First-principles data

Task: estimate the scalar-relativistic Hartree-Fock result for a free pair of neutral niobium and barium atoms (most stable electronic state found, E = 0 for the dissociated atoms) (remark: not checked against measurements).
Answer: two-body interaction energy at 0.35 Å separation 8672.3 eV, two-body interaction energy at 0.4 Å separation 5972.8 eV, two-body interaction energy at 0.45 Å separation 4304.9 eV, two-body interaction energy at 0.5 Å separation 3201.1 eV, two-body interaction energy at 0.6 Å separation 1839.7 eV and two-body interaction energy at 0.7 Å separation 1073.0 eV

Task: estimate the B2GP-PLYP-D3(BJ)//ωB97X-D3(BJ) result for gaseous FeH(CO)2 (name: dicarbonylhydridoiron) (remark: not checked against measurements; spin-contaminated).
Answer: anion vertical electron detachment energy (VEDE) 1.88 eV

Q: What does r2SCAN give for a Zn atom (bonded to 5 O at 1.94 to 2.33 Å) in amorphous InGaZnO4 (defect-free, quenched sample 5) (remark: such values missed their lab check; a learned potential made the glass)?
A: The ⁶⁷Zn C_Q is -31.5 MHz and the EFG asymmetry parameter η is 0.24.

Q: What does r²SCAN+rVV10 give for (In, Nb)-codoped t-HfO$_{2}$ (P42/nmc) with dopants on 3.12% and 3.12% of cation sites, respectively (zero pressure, one Hf$_{30}$InNbO$_{64}$ SQS)?
A: The effective coordination number of oxygen is 3.2 and the average bond length of O is 2.129 angstrom.